Relaxed structures from a DFT study of an N vacancy near the interface of pseudomorphic Al0.5Ga0.5N on GaN(0001)

They can include metastable forms and reference structures, such as a clean host or a free molecule. Learned potentials proposed many of the starting structures, and made any amorphous part.

A periodic cell (Al80Ga240N319, charge +2, net moment 1 μB), relaxed in HSE06:
639
Lattice="12.7344 11.0283 0 -12.7344 11.0283 0 0 0 25.6158" pbc="T T T"
N 0.001 1.839 0.725
N -4.778 4.593 0.678
N -1.589 4.596 0.72
N 1.586 4.596 0.675
N 4.771 4.594 0.711
N 6.361 7.349 0.675
N -6.37 7.35 0.678
N -3.182 7.353 0.722
N -0.002 7.351 0.675
N 3.183 7.355 0.724
N -11.141 10.111 0.72
N -7.962 10.109 0.675
N -4.775 10.11 0.722
N -1.596 10.109 0.678
N 1.592 10.111 0.722
N 4.772 10.108 0.678
N 7.96 10.11 0.722
N 11.14 10.108 0.678
N -9.554 12.862 0.675
N -6.366 12.866 0.724
N -3.188 12.866 0.677
N 0 12.868 0.722
N 3.18 12.865 0.678
N 6.369 12.867 0.722
N 9.549 12.865 0.678
N -4.783 15.621 0.674
N -1.592 15.625 0.722
N 1.588 15.623 0.678
N 4.776 15.625 0.723
N -3.185 18.381 0.722
N -0.004 18.38 0.677
N 3.185 18.382 0.722
Ga -3.198 3.671 1.34
Ga 3.175 3.672 1.333
Ga -4.782 6.428 1.337
Ga -6.367 9.18 1.34
Ga -0.008 9.197 1.339
Ga 6.362 9.194 1.338
Ga -1.595 11.947 1.337
Ga 4.769 11.948 1.336
Ga 11.126 11.938 1.341
Ga 1.596 11.955 1.349
Ga -3.184 14.7 1.338
Ga 0.006 14.708 1.349
Ga 3.177 14.702 1.335
Ga 6.369 14.707 1.349
Ga -4.779 17.461 1.339
Ga 1.585 17.456 1.336
Ga 4.78 17.461 1.35
Ga -0.012 20.209 1.34
Ga -0.02 3.666 1.371
Ga -1.593 6.44 1.354
Ga 1.585 6.459 1.359
Ga 4.777 6.459 1.365
Ga -9.546 9.186 1.354
Ga -3.178 9.193 1.351
Ga 3.187 9.207 1.354
Ga 9.553 9.192 1.351
Ga -11.162 11.936 1.371
Ga -7.941 11.929 1.359
Ga -4.761 11.944 1.354
Ga 7.96 11.951 1.35
Ga -6.344 14.695 1.365
Ga -1.588 17.463 1.35
N -3.185 3.675 3.295
N 0.002 3.677 3.306
N 3.179 3.674 3.276
N -4.778 6.432 3.294
N -1.59 6.434 3.302
N 1.589 6.431 3.298
N 4.774 6.431 3.302
N -9.55 9.193 3.302
N -6.371 9.19 3.294
N -3.184 9.192 3.302
N -0.003 9.188 3.294
N 3.184 9.19 3.303
N 6.364 9.187 3.293
N 9.552 9.191 3.302
N -11.142 11.949 3.306
N -7.963 11.947 3.298
N -4.776 11.949 3.302
N -1.596 11.946 3.294
N 1.592 11.947 3.302
N 4.772 11.945 3.293
N 7.96 11.948 3.302
N 11.141 11.947 3.295
N -6.37 14.705 3.302
N -3.189 14.704 3.293
N 0 14.706 3.301
N 3.18 14.703 3.293
N 6.369 14.705 3.302
N -4.78 17.46 3.293
N -1.592 17.463 3.301
N 1.588 17.461 3.293
N 4.776 17.463 3.302
N -0.002 20.219 3.294
Ga -0.007 1.835 3.945
Ga -4.778 4.596 3.938
Ga -1.599 4.597 3.941
Ga 1.591 4.596 3.944
Ga 4.772 4.594 3.94
Ga -6.368 7.351 3.938
Ga -3.188 7.353 3.936
Ga -0.005 7.356 3.944
Ga 3.182 7.356 3.943
Ga 6.37 7.355 3.942
Ga -11.145 10.103 3.941
Ga -7.959 10.104 3.944
Ga -4.777 10.108 3.937
Ga -1.593 10.111 3.939
Ga 1.589 10.111 3.936
Ga 4.776 10.112 3.939
Ga 7.957 10.109 3.935
Ga 11.142 10.108 3.94
Ga -9.551 12.866 3.944
Ga -6.365 12.864 3.943
Ga -3.182 12.867 3.939
Ga -0.002 12.867 3.934
Ga 3.183 12.868 3.937
Ga 6.364 12.866 3.934
Ga 9.548 12.867 3.94
Ga -4.773 15.626 3.942
Ga -1.593 15.623 3.935
Ga 1.592 15.623 3.936
Ga 4.773 15.622 3.933
Ga -3.185 18.38 3.935
Ga 0 18.379 3.938
Ga 3.181 18.377 3.935
N -0.001 1.838 5.894
N -4.775 4.595 5.892
N -1.592 4.595 5.893
N 1.592 4.594 5.892
N 4.771 4.593 5.889
N -6.368 7.353 5.892
N -3.184 7.352 5.891
N 0 7.351 5.894
N 3.182 7.351 5.893
N 6.365 7.351 5.893
N -11.144 10.11 5.893
N -7.96 10.111 5.894
N -4.777 10.11 5.891
N -1.593 10.109 5.892
N 1.59 10.108 5.891
N 4.774 10.108 5.892
N 7.957 10.108 5.89
N 11.142 10.11 5.893
N -9.552 12.868 5.892
N -6.37 12.867 5.893
N -3.186 12.867 5.893
N -0.002 12.866 5.89
N 3.183 12.866 5.891
N 6.366 12.866 5.89
N 9.55 12.866 5.893
N -4.779 15.623 5.893
N -1.595 15.623 5.89
N 1.59 15.624 5.891
N 4.774 15.624 5.89
N -3.187 18.38 5.89
N -0.002 18.381 5.892
N 3.182 18.382 5.891
Ga -3.186 3.676 6.531
Ga -0.002 3.676 6.533
Ga 3.182 3.676 6.536
Ga -4.777 6.433 6.529
Ga -1.595 6.433 6.532
Ga 1.59 6.434 6.533
Ga 4.774 6.433 6.532
Ga -9.553 9.189 6.532
Ga -6.367 9.19 6.53
Ga -3.185 9.19 6.529
Ga -0.001 9.191 6.53
Ga 3.182 9.192 6.53
Ga 6.366 9.191 6.529
Ga 9.548 9.19 6.529
Ga -11.145 11.946 6.533
Ga -7.96 11.947 6.533
Ga -4.776 11.946 6.531
Ga -1.592 11.948 6.528
Ga 1.59 11.948 6.527
Ga 4.774 11.948 6.528
Ga 7.956 11.947 6.528
Ga 11.14 11.946 6.532
Ga -6.369 14.704 6.532
Ga -3.184 14.704 6.529
Ga -0.002 14.704 6.527
Ga 3.182 14.705 6.527
Ga 6.365 14.704 6.527
Ga -4.776 17.462 6.53
Ga -1.594 17.461 6.528
Ga 1.591 17.461 6.528
Ga 4.774 17.461 6.528
Ga -0.002 20.218 6.531
N -3.184 3.676 8.485
N -0.001 3.676 8.488
N 3.182 3.676 8.487
N -4.777 6.433 8.483
N -1.593 6.433 8.488
N 1.591 6.432 8.486
N 4.773 6.432 8.488
N -9.553 9.191 8.488
N -6.369 9.191 8.485
N -3.186 9.19 8.486
N -0.001 9.19 8.485
N 3.182 9.189 8.487
N 6.366 9.189 8.484
N 9.549 9.19 8.486
N -11.144 11.948 8.488
N -7.961 11.948 8.486
N -4.778 11.948 8.487
N -1.594 11.947 8.483
N 1.59 11.946 8.485
N 4.774 11.947 8.483
N 7.958 11.947 8.486
N 11.142 11.948 8.486
N -6.37 14.704 8.488
N -3.186 14.705 8.484
N -0.002 14.704 8.485
N 3.182 14.704 8.482
N 6.366 14.704 8.485
N -4.777 17.461 8.484
N -1.594 17.462 8.485
N 1.59 17.462 8.483
N 4.774 17.462 8.485
N -0.001 20.219 8.485
Ga -0.003 1.837 9.124
Ga -4.776 4.596 9.118
Ga -1.595 4.594 9.123
Ga 1.591 4.596 9.123
Ga 4.773 4.595 9.126
Ga -6.368 7.352 9.118
Ga -3.187 7.352 9.121
Ga -0.001 7.353 9.12
Ga 3.181 7.352 9.124
Ga 6.367 7.353 9.12
Ga -11.145 10.108 9.123
Ga -7.959 10.11 9.12
Ga -4.778 10.108 9.122
Ga -1.592 10.11 9.118
Ga 1.589 10.109 9.121
Ga 4.775 10.11 9.118
Ga 7.956 10.109 9.121
Ga 11.142 10.109 9.119
Ga -9.551 12.867 9.123
Ga -6.37 12.866 9.124
Ga -3.183 12.867 9.118
Ga -0.002 12.866 9.119
Ga 3.183 12.867 9.117
Ga 6.364 12.866 9.12
Ga 9.55 12.867 9.119
Ga -4.775 15.624 9.12
Ga -1.594 15.623 9.12
Ga 1.591 15.624 9.116
Ga 4.773 15.622 9.119
Ga -3.186 18.38 9.121
Ga 0 18.381 9.118
Ga 3.181 18.379 9.121
N -0.003 1.837 11.084
N -4.774 4.596 11.074
N -1.595 4.593 11.082
N 1.593 4.596 11.08
N 4.771 4.593 11.085
N 3.18 7.35 11.083
N -6.367 7.354 11.074
N -3.187 7.351 11.081
N 0.001 7.353 11.077
N 6.367 7.353 11.076
N -11.146 10.109 11.082
N -7.959 10.111 11.077
N -4.779 10.108 11.081
N -1.591 10.11 11.075
N 1.588 10.107 11.08
N 4.776 10.11 11.075
N 7.955 10.108 11.08
N 11.143 10.111 11.075
N -9.55 12.868 11.08
N -6.372 12.865 11.083
N -3.183 12.867 11.075
N -0.004 12.865 11.079
N 3.184 12.867 11.073
N 6.363 12.865 11.079
N 9.552 12.867 11.075
N -4.776 15.624 11.076
N -1.596 15.622 11.079
N 1.592 15.625 11.073
N 4.772 15.622 11.079
N -3.188 18.379 11.08
N 0.001 18.382 11.074
N 3.18 18.379 11.08
Ga -3.188 3.674 11.717
Ga 0 3.677 11.71
Ga 3.18 3.675 11.722
Ga -4.78 6.431 11.716
Ga -1.592 6.434 11.706
Ga 1.588 6.432 11.72
Ga 4.776 6.435 11.709
Ga -9.55 9.19 11.706
Ga -6.371 9.188 11.716
Ga -3.183 9.191 11.706
Ga -0.004 9.19 11.716
Ga 3.184 9.192 11.706
Ga 6.364 9.19 11.716
Ga 9.551 9.191 11.706
Ga -11.142 11.948 11.71
Ga -7.963 11.945 11.72
Ga -4.774 11.948 11.706
Ga -1.595 11.946 11.716
Ga 1.592 11.949 11.704
Ga 4.772 11.947 11.715
Ga 7.959 11.948 11.705
Ga 11.138 11.946 11.717
Ga -6.366 14.706 11.709
Ga -3.186 14.703 11.716
Ga 0.001 14.705 11.704
Ga 3.18 14.703 11.715
Ga 6.367 14.705 11.704
Ga -4.778 17.46 11.717
Ga -1.591 17.462 11.705
Ga 1.588 17.46 11.716
Ga 4.776 17.462 11.705
Ga -0.004 20.216 11.717
N -3.215 3.659 13.686
N 0.031 3.694 13.668
N 3.153 3.659 13.694
N -4.807 6.416 13.684
N 1.561 6.415 13.691
N -1.562 6.451 13.663
N 4.805 6.45 13.667
N -9.521 9.208 13.663
N -6.398 9.173 13.685
N -3.154 9.208 13.661
N -0.031 9.173 13.685
N 3.213 9.208 13.662
N 6.336 9.173 13.685
N 9.581 9.208 13.661
N -7.991 11.931 13.691
N -1.623 11.93 13.684
N 4.744 11.93 13.684
N 11.112 11.93 13.687
N -11.112 11.966 13.668
N -4.746 11.965 13.662
N 1.622 11.965 13.66
N 7.989 11.965 13.661
N -6.338 14.723 13.667
N -3.215 14.687 13.685
N 0.03 14.722 13.659
N 3.153 14.687 13.683
N 6.397 14.722 13.66
N -4.806 17.445 13.686
N 1.561 17.444 13.684
N -1.562 17.48 13.661
N 4.805 17.479 13.66
N -0.031 20.201 13.686
Ga 0 1.839 14.277
Al -4.779 4.595 14.262
Ga -1.593 4.598 14.276
Al 1.589 4.595 14.268
Ga 4.777 4.597 14.279
Al -6.37 7.351 14.262
Ga -3.183 7.354 14.275
Al -0.004 7.353 14.263
Ga 3.185 7.357 14.275
Al 6.367 7.354 14.263
Ga -11.141 10.108 14.276
Al -7.961 10.106 14.263
Ga -4.774 10.11 14.275
Al -1.594 10.11 14.262
Ga 1.593 10.113 14.275
Al 4.774 10.11 14.262
Ga 7.961 10.112 14.275
Al 11.14 10.108 14.263
Al -9.553 12.865 14.268
Ga -6.364 12.866 14.275
Al -3.184 12.866 14.262
Ga 0.002 12.869 14.275
Al 3.182 12.867 14.262
Ga 6.368 12.868 14.275
Al 9.548 12.866 14.263
Al -4.775 15.624 14.262
Ga -1.589 15.625 14.275
Al 1.59 15.623 14.262
Ga 4.776 15.624 14.275
Ga -3.181 18.382 14.275
Al -0.002 18.379 14.262
Ga 3.185 18.38 14.275
N 0.027 1.855 16.241
N -4.809 4.577 16.161
N -1.565 4.612 16.239
N 1.56 4.577 16.175
N -6.4 7.333 16.161
N -0.034 7.335 16.163
N 6.336 7.336 16.162
N -3.156 7.369 16.236
N 3.211 7.371 16.24
N -11.115 10.125 16.239
N -7.992 10.09 16.163
N -4.747 10.126 16.237
N -1.625 10.092 16.161
N 1.62 10.127 16.236
N 4.743 10.092 16.161
N 7.987 10.127 16.236
N 11.11 10.091 16.162
N -9.583 12.849 16.175
N -3.216 12.848 16.161
N 3.151 12.848 16.16
N 9.518 12.848 16.162
N -6.338 12.882 16.239
N 0.028 12.884 16.235
N 6.395 12.883 16.235
N -4.806 15.606 16.162
N -1.563 15.64 16.236
N 1.559 15.605 16.16
N 4.803 15.64 16.235
N -3.155 18.398 16.237
N -0.033 18.362 16.161
N 3.212 18.397 16.236
N 4.803 4.612 16.251
Ga -3.196 3.671 16.799
Al -0.002 3.678 16.793
Ga 3.174 3.671 16.8
Ga -4.786 6.427 16.799
Al -1.59 6.438 16.795
Ga 1.58 6.437 16.795
Al 4.782 6.445 16.79
Al -9.547 9.19 16.796
Ga -6.374 9.182 16.799
Al -3.178 9.193 16.795
Ga -0.01 9.19 16.798
Al 3.188 9.199 16.794
Ga 6.358 9.19 16.799
Al 9.555 9.194 16.796
Al -11.143 11.946 16.794
Ga -7.963 11.937 16.794
Al -4.767 11.949 16.794
Ga -1.599 11.944 16.799
Ga 4.766 11.945 16.799
Ga 11.13 11.941 16.799
Al 1.597 11.953 16.795
Al 7.962 11.951 16.795
Al -6.355 14.706 16.79
Ga -3.189 14.699 16.798
Al 0.006 14.708 16.795
Ga 3.174 14.7 16.799
Al 6.37 14.708 16.795
Ga -4.782 17.458 16.799
Al -1.587 17.464 16.795
Ga 1.583 17.455 16.799
Al 4.78 17.463 16.795
Ga -0.011 20.211 16.799
N 0.028 3.695 18.698
N -1.559 6.454 18.695
N 4.811 6.462 18.695
N -9.517 9.209 18.695
N -3.15 9.21 18.693
N 3.217 9.213 18.694
N 9.584 9.211 18.694
N -11.112 11.963 18.698
N -4.74 11.967 18.694
N 1.626 11.969 18.692
N 7.993 11.968 18.693
N -6.325 14.722 18.694
N 0.035 14.725 18.692
N 6.4 14.724 18.692
N -1.558 17.481 18.693
N 4.809 17.481 18.693
N -3.217 3.658 18.764
N 3.153 3.659 18.8
N -4.807 6.415 18.762
N 1.558 6.422 18.766
N -6.397 9.17 18.763
N -0.033 9.176 18.762
N 6.336 9.176 18.763
N -7.986 11.924 18.766
N -1.623 11.931 18.762
N 4.743 11.931 18.762
N 11.111 11.93 18.765
N -3.213 14.686 18.762
N 3.152 14.687 18.761
N -4.807 17.444 18.764
N 1.56 17.443 18.762
N -0.033 20.199 18.764
Ga 0.001 1.839 19.323
Al -4.785 4.592 19.325
Ga -1.595 4.604 19.324
Al 1.564 4.607 19.296
Ga 4.811 4.617 19.282
Al -6.373 7.345 19.325
Ga -3.18 7.359 19.326
Al -0.014 7.359 19.323
Ga 3.19 7.368 19.32
Al 6.37 7.359 19.324
Ga -11.137 10.102 19.324
Al -7.962 10.095 19.323
Ga -4.766 10.111 19.325
Al -1.599 10.11 19.325
Ga 1.598 10.12 19.326
Al 4.771 10.112 19.326
Ga 7.968 10.118 19.326
Al 11.135 10.105 19.326
Al -9.555 12.838 19.296
Ga -6.351 12.865 19.32
Al -3.185 12.864 19.325
Ga 0.009 12.873 19.327
Al 3.178 12.866 19.327
Ga 6.374 12.873 19.327
Al 9.542 12.863 19.326
Al -4.769 15.624 19.324
Ga -1.579 15.628 19.326
Al 1.587 15.62 19.327
Ga 4.782 15.627 19.327
Ga -3.172 18.387 19.326
Al -0.005 18.374 19.326
Ga 3.192 18.379 19.327
N -4.812 4.575 21.221
N 1.551 4.585 21.231
N -6.402 7.329 21.221
N -0.038 7.336 21.223
N 6.333 7.335 21.223
N -7.993 10.085 21.223
N -1.629 10.092 21.221
N 4.74 10.091 21.222
N 11.108 10.09 21.223
N -9.581 12.837 21.231
N -3.219 12.847 21.221
N 3.149 12.847 21.222
N 9.517 12.847 21.223
N -4.809 15.605 21.223
N 1.557 15.604 21.222
N -0.035 18.359 21.222
N 0.033 1.858 21.296
N -1.561 4.614 21.294
N 4.817 4.621 21.295
N -3.154 7.37 21.292
N 3.213 7.372 21.294
N -11.111 10.127 21.294
N -4.745 10.127 21.291
N 1.621 10.129 21.291
N 7.991 10.129 21.291
N -6.337 12.884 21.293
N 0.03 12.885 21.291
N 6.398 12.884 21.291
N -1.56 15.642 21.291
N 4.805 15.641 21.291
N -3.153 18.399 21.292
N 3.214 18.397 21.292
Ga 3.186 3.679 21.575
Al -0.012 3.673 21.849
Ga 1.577 6.457 21.842
Al 4.783 6.459 21.845
Al -11.152 11.94 21.849
Ga -7.947 11.923 21.842
Al -6.342 14.7 21.845
Ga -3.202 3.669 21.851
Ga -4.787 6.425 21.857
Al -1.593 6.44 21.856
Al -9.546 9.185 21.856
Ga -6.369 9.175 21.852
Al -3.178 9.194 21.858
Ga -0.014 9.198 21.852
Al 3.188 9.206 21.858
Ga 6.359 9.196 21.853
Al 9.554 9.194 21.859
Al -4.761 11.946 21.857
Ga -1.599 11.945 21.857
Ga 4.764 11.947 21.858
Ga 11.125 11.938 21.856
Al 1.597 11.956 21.859
Al 7.961 11.952 21.859
Ga -3.184 14.698 21.853
Al 0.008 14.708 21.859
Ga 3.173 14.699 21.858
Al 6.369 14.707 21.859
Ga -4.779 17.461 21.854
Al -1.586 17.463 21.858
Ga 1.582 17.452 21.858
Al 4.78 17.461 21.859
Ga -0.015 20.206 21.852
N 4.808 6.471 23.749
N -6.319 14.716 23.749
N -3.226 3.652 23.814
N 0.024 3.692 23.752
N -4.806 6.409 23.818
N 1.547 6.446 23.81
N -1.556 6.455 23.757
N -9.515 9.21 23.758
N -6.389 9.158 23.814
N -3.147 9.212 23.756
N -0.038 9.188 23.814
N 3.218 9.213 23.756
N 6.333 9.181 23.815
N 9.584 9.212 23.756
N -7.971 11.903 23.81
N -1.627 11.932 23.817
N 4.74 11.93 23.818
N 11.111 11.929 23.819
N -11.117 11.961 23.752
N -4.74 11.968 23.756
N 1.627 11.971 23.756
N 7.994 11.969 23.756
N -3.211 14.682 23.815
N 0.036 14.725 23.756
N 3.149 14.686 23.818
N 6.399 14.724 23.756
N -4.813 17.442 23.818
N 1.556 17.442 23.819
N -1.56 17.48 23.756
N 4.811 17.481 23.756
N -0.043 20.193 23.815
Ga -0.011 1.832 24.401
Al -4.79 4.591 24.396
Ga -1.639 4.608 24.39
Ga 4.972 4.71 24.441
Al -6.368 7.338 24.396
Ga -3.188 7.361 24.389
Al -0.035 7.395 24.398
Ga 3.186 7.382 24.4
Al 6.388 7.383 24.397
Ga -11.155 10.062 24.39
Al -7.941 10.058 24.398
Ga -4.764 10.108 24.388
Al -1.6 10.119 24.396
Ga 1.596 10.126 24.388
Al 4.772 10.117 24.396
Ga 7.967 10.12 24.388
Al 11.133 10.104 24.397
Ga -6.342 12.855 24.4
Al -3.181 12.864 24.396
Ga 0.006 12.873 24.387
Al 3.18 12.868 24.396
Ga 6.37 12.871 24.387
Al 9.541 12.861 24.397
Al -4.739 15.629 24.397
Ga -1.577 15.626 24.387
Al 1.589 15.62 24.396
Ga 4.778 15.624 24.387
Ga -3.172 18.387 24.388
Al -0.007 18.368 24.396
Ga 3.189 18.37 24.388
Al 1.35 4.74 24.474
Al -9.547 12.585 24.474
